Computed values

| Compound | Functional | Shortest C-Cu distance (adsorbate C, surface Cu) [Å] | Shortest N-Cu distance (adsorbate N, surface Cu) [Å] | Shortest O-Cu distance (adsorbate O, surface Cu) [Å] | d_C–H of the adsorbed species [Å] | Length of the C–C bond in the adsorbed state [Å] | d_C–N of the adsorbed species [Å] |
|---|---|---|---|---|---|---|---|
| CH₂C(O)N/Cu(111) adsorption system | rev-vdW-DF2 | 2.06 | 1.90 | 2.00 | 1.09 | 1.46 | 1.37 |